crystal; system; method; remark; free-surface segregation energy from a substitutional site in bulk Rh (negative if bound) (solute on the Rh fracture surface) [eV]
Ge segregant at the N-terminated Rh(111)/TiN(111) coincidence interface; one solute atom per 1.00 nm², matched at 16:13 surface cells, rotated by 13.9°, TiN strained by -0.4% and -0.4%; r2SCAN; "not checked against measurements; an idealized interface, with no sites tried inside the TiN; the host has moments that may be an artifact"; -1.03
Cu at the coincidence interface of Rh(111) with N-terminated wurtzite AlN(000-1); one solute atom per 0.75 nm², matched at 4:3 surface cells, rotated by 30°, AlN strained by -0.1% and -0.1%; r2SCAN; "not checked against measurements; an idealized interface, with no sites tried inside the AlN"; -0.37